With SCAN, we obtain for tetragonal SnPb<sub>3</sub>O<sub>4</sub> in I4mm (+2.4% biaxial strain in the (001) plane, other dimensions held) an orientationally averaged effective hole mass (harmonic average) of 2.689 m₀.

With DFT-PBE, we obtain for monoclinic Pb<sub>4</sub>Sn<sub>3</sub>Te<sub>7</sub> in C2/m (+2% uniaxial strain along [100]) an orientationally averaged effective hole mass (harmonic average) of 0.091 m₀, an elastic strain energy of 3.451 meV/atom and a stress along the uniaxial loading direction (positive for tension) of 1.579 GPa.

Calculations on W2TeO9 in Cmmm (+4.5% shear strain between [100] and [001]) with DFT-PBE (remark: doubtful) yield an orientationally averaged effective hole mass (harmonic average) of 1.698 m₀.

With DFT-r2SCAN, we obtain for marcasite-type ruthenium diarsenide an orientationally averaged effective hole mass (harmonic average) of 0.292 m₀.

Calculations on LiNbO3-type zinc metagermanate in R3c (+1% biaxial strain in the (10-10) plane) with GLLB-SC yield an orientationally averaged effective hole mass (harmonic average) of 2.950 m₀.

Calculations on W3MoS8 in Imm2 (-3% uniaxial strain along [100], other dimensions held) with optB88-vdW yield an orientationally averaged effective hole mass (harmonic average) of 0.759 m₀, an elastic strain energy of 13.25 meV/atom and a stress along the uniaxial loading direction (positive for tension) of -8.049 GPa.

Calculations on orthorhombic CsO<sub>3</sub>Cl in Pnma (+3.6% biaxial strain in the (001) plane) with DFT-r2SCAN yield an orientationally averaged effective hole mass (harmonic average) of 4.987 m₀.

With DFT-PBEsol, we obtain for rhombohedral Li<sub>2</sub>TaNbS<sub>6</sub> in R3 an orientationally averaged effective hole mass (harmonic average) of 0.706 m₀.

With PBE+D4, we obtain for orthorhombic Al<sub>3</sub>N<sub>2</sub>P in Amm2 (remark: doubtful: it relaxed to a cell whose proportions differ from the given one's by over 8%) an orientationally averaged effective hole mass (harmonic average) of 1.799 m₀.

With r²SCAN+rVV10, we obtain for AlB3N4 in C2/m an orientationally averaged effective hole mass (harmonic average) of 1.309 m₀.

With rev-vdW-DF2, we obtain for trigonal GeBi<sub>4</sub>Te<sub>7</sub> in P-3m1 an orientationally averaged effective hole mass (harmonic average) of 0.086 m₀.

With DFT-PBE, we obtain for LaBaAlTiO6 in F-43m (on the lattice of LaPbAlTiO6) (remark: doubtful) an orientationally averaged effective hole mass (harmonic average) of 1.083 m₀.